Calculated properties

bare (0001) face of ruthenium, reaction Hf(NMe2)4 → C8H23HfN4* + H* (by C-H scission; Hf(NMe2)4 = tetrakis(dimethylamido)hafnium) at a full inhibitor layer of butanoic acid (bound by nPrCOOH → C4H7O2* + ½ H2; 6.3 per nm²), 1.57 nm² cell; optB88-vdW//r2SCAN+rVV10 (remark: not checked against measurements; from a constrained structure, not a true saddle; the inhibitors move aside, over an unknown barrier); transition-state energy (relative to the separated reactants) 6.91 eV; activation barrier (from the adsorbed state) 7.67 eV; shift of the transition-state energy by the inhibitor (inhibited less uninhibited surface, each at its best site) 9.64 eV
SiO2, recoiling Si atom, α-quartz structure, bonded to 4 O, 180-atom cell at 0 K, kicked along [-0.76 1 -0.24 0.7], 9° from pointing at a bonded neighbour, on a line that passes 0.2 Å from the O atom 1.6 Å ahead, one trajectory after a recoil of 29.7 eV; HSE06 on r2SCAN geometries (remark: not checked against measurements); potential energy over the perfect crystal's (at the trajectory's highest frame) 22.94 eV
amorphous InGaZnO4 of low density (5.53 g/cm³), In atom (bonded to 6 O; 2.71 Å from the defect) at interstitial H (charge -1; as a hydroxyl; nearest metals Ga at 2.2 Å, Zn at 2.4 Å, In at 2.7 Å, Ga at 2.8 Å and Zn at 2.9 Å); LAK on r2SCAN geometries (remark: such values missed their lab check, which had only other elements; a learned potential made the glass; metals trap two of the electrons, and in HSE06 such forms are almost never as stable as charge +1; includes a lasting rearrangement of the glass); quadrupole coupling C_Q of ¹¹⁵In -202 MHz
bare RuAl(110) surface, surface Ru atom (bonded to H, 6 Al and 4 Ru; 0.1 Å above the adsorbate-free surface's top heavy atom) beside reacted SiH2(NMe2)2 (split into C4H12N2Si (on Al and Ru) and 2 × H (on Ru)), coverage 1.00 per nm²; PBEsol ΔSCF on r2SCAN+rVV10 geometries (remark: its lab check passed, but had no case like this; other products may be lower); core-level Ru 3d5/2 binding-energy shift (relative to the substrate's own line) -0.07 eV